DFT results

When Br on Se's site in rhombohedral Bi2Se3 [R-3m] (on the 6c site with 3 Bi neighbours at a mean 2.85 Å) is calculated with DD-RSH-CAM, the d_min(Br–Bi), q = +1 is 3.04 Å and the Br dopant offset from the lattice site at q = +1 is 0.04 Å.